Simulation summary

Task: estimate the PET-OMAD-S (machine-learned potential) result for Pd2InAs (space group #31).
Answer: K_0 123 GPa

Q: What does PET-OMat-S (machine-learned potential) give for Ti2Mo2CN3 (space group P3m1)?
A: The K_0 is 285 GPa.

Task: estimate the MACE-MPA-0 (machine-learned potential) result for Ni2Cu3Al3 (space group #187).
Answer: K_0 130 GPa

Q: What does MACE-MPA-0 (machine-learned potential) give for zinc-blende CdS?
A: The K_0 is 51 GPa.
Measurements on CdS (wurtzite, P63mc) find a bulk modulus of 62.6 GPa.

Task: estimate the MACE-MPA-0 (machine-learned potential) result for TaNb3O8 (space group #47).
Answer: K_0 229 GPa

Q: What does GFN1-xTB (tight binding) give for In2Ga2AlP5 (space group #21)?
A: The K_0 is 72 GPa.

Task: estimate the PET-OMat-S (machine-learned potential) result for Pd2CoNiO4 (space group #10).
Answer: K_0 171 GPa

Task: estimate the MACE-MPA-0 (machine-learned potential) result for zinc-blende SnGe.
Answer: K_0 52 GPa